DFT results

ScNbC (No. 59) was studied in DFT-r2SCAN, where its EFG V_zz (Sc) equals 2.72 ×10²¹ V/m², its EFG asymmetry parameter η at the Sc site equals 0.37, its modulus of the scandium nuclear quadrupole coupling e²Qq/h equals 14.5 MHz, its position of the highest-frequency peak in the scandium NQR spectrum equals 3.06 MHz, its EFG V_zz (Nb) equals -11.4 ×10²¹ V/m² and its EFG asymmetry parameter η at the Nb site equals 0.16.
ordered Rb0.5Na0.5TlI2 (No. 10) was studied in r²SCAN+rVV10, where its EFG V_zz (Rb) equals -1.04 ×10²¹ V/m², its EFG asymmetry parameter η at the Rb site equals 0.05, its modulus of the rubidium nuclear quadrupole coupling e²Qq/h equals 3.34 MHz, its position of the highest-frequency peak in the rubidium NQR spectrum equals 1.67 MHz, its EFG V_zz (Na) equals 0.086 ×10²¹ V/m² and its EFG asymmetry parameter η at the Na site equals 0.52.
Within r²SCAN+rVV10, C12H9O3PSe (No. 161) is found to have an EFG V_zz (P) of -1.36 ×10²¹ V/m², an EFG asymmetry parameter η at the P site of 0.00, an EFG V_zz (O) of 13.8 ×10²¹ V/m², an EFG asymmetry parameter η at the O site of 0.09, a modulus of the oxygen nuclear quadrupole coupling e²Qq/h of 8.53 MHz and a position of the highest-frequency peak in the oxygen NQR spectrum of 2.56 MHz.
PtCrSbO6 (No. 102) was studied in r²SCAN+U, where its EFG V_zz (Cr) equals 1.45 ×10²¹ V/m², its EFG asymmetry parameter η at the Cr site equals 0.41, its modulus of the chromium nuclear quadrupole coupling e²Qq/h equals 5.27 MHz, its position of the highest-frequency peak in the chromium NQR spectrum equals 2.71 MHz, its EFG V_zz (Sb) equals 5.70 ×10²¹ V/m² and its EFG asymmetry parameter η at the Sb site equals 0.96.
ordered Mg0.5Hg0.25Zn0.25S (No. 121) was studied in DFT-r2SCAN, where its EFG V_zz (Mg) equals 0.151 ×10²¹ V/m², its EFG asymmetry parameter η at the Mg site equals 0.00, its modulus of the magnesium nuclear quadrupole coupling e²Qq/h equals 0.728 MHz, its position of the highest-frequency peak in the magnesium NQR spectrum equals 0.218 MHz, its EFG V_zz (Zn) equals -0.77 ×10²¹ V/m² and its EFG asymmetry parameter η at the Zn site equals 0.00.
Within r²SCAN+U, RbLiPuBr5 (No. 15) is found to have an EFG V_zz (Rb) of 4.20 ×10²¹ V/m², an EFG asymmetry parameter η at the Rb site of 0.22, a modulus of the rubidium nuclear quadrupole coupling e²Qq/h of 13.6 MHz, a position of the highest-frequency peak in the rubidium NQR spectrum of 6.83 MHz, an EFG V_zz (Li) of 0.024 ×10²¹ V/m² and an EFG asymmetry parameter η at the Li site of 0.95.
Within r²SCAN+rVV10, C12H12CuN2O6 (No. 9) is found to have an EFG V_zz (Cu) of -9.85 ×10²¹ V/m², an EFG asymmetry parameter η at the Cu site of 0.13, a modulus of the copper nuclear quadrupole coupling e²Qq/h of 52.4 MHz and a position of the highest-frequency peak in the copper NQR spectrum of 26.3 MHz.
Within r²SCAN+rVV10, Cs6AlSb3 (No. 11) is found to have an EFG V_zz (Al) of 4.40 ×10²¹ V/m², an EFG asymmetry parameter η at the Al site of 0.13, a modulus of the aluminum nuclear quadrupole coupling e²Qq/h of 15.6 MHz and a position of the highest-frequency peak in the aluminum NQR spectrum of 4.66 MHz.
BiAlGeO5 (No. 55) was studied in DFT-r2SCAN, where its EFG V_zz (Bi) equals 17.1 ×10²¹ V/m², its EFG asymmetry parameter η at the Bi site equals 0.42, its modulus of the bismuth nuclear quadrupole coupling e²Qq/h equals 174 MHz, its position of the highest-frequency peak in the bismuth NQR spectrum equals 28.6 MHz, its EFG V_zz (Al) equals -0.74 ×10²¹ V/m² and its EFG asymmetry parameter η at the Al site equals 0.70.
Zr2Ru5Si2Sb (No. 127) was studied in DFT-r2SCAN, where its EFG V_zz (Sb) equals 8.12 ×10²¹ V/m², its EFG asymmetry parameter η at the Sb site equals 0.00, its modulus of the antimony nuclear quadrupole coupling e²Qq/h equals 107 MHz and its position of the highest-frequency peak in the antimony NQR spectrum equals 32.0 MHz.
Within DFT-r2SCAN, RbLu2CuSeS3 (No. 63) is found to have an EFG V_zz (Rb) of -2.03 ×10²¹ V/m², an EFG asymmetry parameter η at the Rb site of 0.33, a modulus of the rubidium nuclear quadrupole coupling e²Qq/h of 6.55 MHz, a position of the highest-frequency peak in the rubidium NQR spectrum of 3.33 MHz, an EFG V_zz (Lu) of 3.97 ×10²¹ V/m² and an EFG asymmetry parameter η at the Lu site of 0.24.
K2BaMnBr6 (No. 14) was studied in r²SCAN+U+rVV10, where its EFG V_zz (K) equals -1.08 ×10²¹ V/m², its EFG asymmetry parameter η at the K site equals 0.58, its modulus of the potassium nuclear quadrupole coupling e²Qq/h equals 1.57 MHz, its position of the highest-frequency peak in the potassium NQR spectrum equals 0.829 MHz, its EFG V_zz (Ba) equals 1.23 ×10²¹ V/m² and its EFG asymmetry parameter η at the Ba site equals 0.96.